crystal & space group & method & net magnetic moment [μB per atom] \\
\hline
CsLu5Se8 & Immm & r2SCAN+rVV10 & 0.00 \\
LiGdCl4 & I4_1/a & r2SCAN+rVV10 & 1.17 \\
SOF4 & Imm2 & r2SCAN+rVV10 & 0.00 \\
U2Ag9Al8 & R-3m & PBE & 0.00 \\
BaCdAu2(CN)6 & Imm2 & r2SCAN & 0.00 \\
La3NiSb6 & C2/m & r2SCAN & 0.00 \\
MnGeTe3 & R-3 & r2SCAN+rVV10 & 0.80 \\
KMn2F7 & Cmce & r2SCAN+U & 0.00 \\